First-principles data

With HSE06 on r²SCAN geometries, we obtain for an O atom (bonded to 2 In and 1 Ga; 2.82 Å from the defect) at an O vacancy (charge 0; the missing O was bonded to 3 In and 1 Zn; nearest metals In at 1.5 Å, In at 2.0 Å, In at 2.4 Å, Zn at 2.5 Å and Zn at 3.1 Å) in amorphous InGaZnO4 (remark: such values missed their lab check; a learned potential made the glass) a quadrupole coupling C_Q of ¹⁷O of 3.72 MHz.